Computed values

r2SCAN+D4 predicts that GaAlS3 in P-3m1, trigonal has a crystallographic density D_x of 3.16 g/cc and an energy above the convex hull of competing phases of 95 meV atom⁻¹.

an independent-particle absorption spectrum (r2SCAN, shifted to HSE06's gap) predicts that MgB2H2F6 in P-3, trigonal (gap: HSE06, wavelength: 589, thickness: 500) has a theoretical blueshift of the optical absorption onset from the electronic band gap of 0.29 eV, a polarization anisotropy of the absorption onset of 0.41 eV, a linear absorption coefficient at a wavelength of 589 nm of 0.00 per μm, a photovoltaic efficiency limit for an absorber thickness of 500 nm of 0.0 %, an optical constant n at 589 nm of 1.35 and a 589 nm birefringence of 0.005.

r2SCAN+rVV10 gives La4Lu in I4/m, tetragonal an atomic volume of 35 Å³/atom.

r2SCAN+rVV10 gives the (0001) surface of HfP2S6 in R3 an ionisation potential from a semi-local functional of 6.71 eV and an electron affinity E_ea calculated with a semilocal XC functional of 4.50 eV.

HSE06 hybrid DFT gives beta-HfNBr a theoretical smallest direct gap of 3.48 eV.

Our DFT code (PBE-D3) gives the ZIF built from Be nodes and linkers having F in position 2 and H in positions 4 and 5 a bulk modulus under hydrostatic strain of 9.53 GPa, an ε_static of 2.05 and a mass per unit volume of 0.961 g/cc.

HSE06 hybrid DFT predicts that K2Mg(SeO3)2 in R-3m, rhombohedral has a theoretical bandgap of 6.1 eV.

r2SCAN meta-GGA predicts that elpasolite Rb2NaAlF6 in Fm-3m has a crystallographic density D_x of 3.93 g/cc, an energy above the convex hull of competing phases of -46 meV atom⁻¹ and a cohesive energy of the solid of 4.60 eV/atom.

VASP (PBEsol) predicts that Al Σ5(310) with Co has an interfacial energy of the grain boundary of 0.046 J/m², an ideal work of separation of 2.18 J/m², a segregation energy for the most loosely bound solute of -0.827 eV and a dilation perpendicular to the boundary plane of 0.481 Å.

r2SCAN meta-GGA gives ThAl3 in P63/mmc, hexagonal an enthalpy of formation of -0.4 eV/atom. When ThAl3 (P63/mmc) is measured, the formation enthalpy is -26.7 kcal/mol (298 K).

r2SCAN meta-GGA predicts that CaZn25OS25 in R3, rhombohedral has a crystallographic density D_x of 4.08 g/cc and a cohesive energy of the solid of 3.26 eV/atom.

r2SCAN meta-GGA predicts that Ni3Pd2Sb6 in P-3m1 has an atomic volume of 19 Å³/atom.

a learned potential, on a structure that the potential relaxed and DFT didn't gives LaIr2B3 in P6/mmm, hexagonal a MLIP-relaxed volume (no DFT relaxation) of 13.20 Å³/atom, a MLIP formation energy (MLIP-relaxed structure, no DFT relaxation) of 0.060 eV/atom and a machine-learned force field energy above the hull of competing phases (MLFF-optimised geometry, not optimised by DFT) of 736 meV atom⁻¹.

optB86b-vdW gives ZrCl in R-3m a theoretical E_g (freestanding monolayer) of 0.00 eV.

DFT (PBE) predicts that ThIr in Cmcm has an enthalpy of formation of -1.0 eV/atom.

DD-RSH-CAM gives c-BN an offset of the lowest direct gap above the band gap calculated with DD-RSH-CAM of 5.15 eV.